Calculated properties

When the (11-26) surface of Nb6Pd7 [R-3m] is calculated with DFT (r2SCAN), the surface energy per unit area is 1.81 J m⁻².
When the (114) surface of LiGa3As2Te2 [P-4m2] is calculated with DFT (r2SCAN), the surface energy per unit area is 0.47 J m⁻².
We ran DFT (r2SCAN) on CaNi4P3 [P4/mmm] and found that its enthalpy of formation is -0.76 eV per atom.
We ran DFT (r2SCAN) on a dilute P solute in orthorhombic TaV2C [#63] and found that its C-site substitutional solution enthalpy of P is -2.39 eV, its C-site substitutional solution enthalpy of P at solute saturation is 0.34 eV and its volume change per P atom substituting for C is 8.5 Å3.
When the (201) face of tetragonal Y2Cu2Pb [#127] is calculated with DFT (r2SCAN), the E_ad (intact H2O, r2SCAN) is -0.95 eV.
We ran hybrid DFT (HSE06) on pyrochlore lutetium titanate [#227] and found that its calculated band-gap energy is 4.43 eV.
When cubic calcium copper ruthenate [#204] is calculated with DFT-PBEsol, the density is 6.89 g/cc, the decomposition energy ΔE_d (compound minus competing phases) is 25 meV/atom and the DOS at the Fermi level is 0.76 per eV per atom.
When Ge7Si9 [P1] is calculated with r2SCAN+rVV10, the net magnetic moment μ is 0.00 μ_B/atom.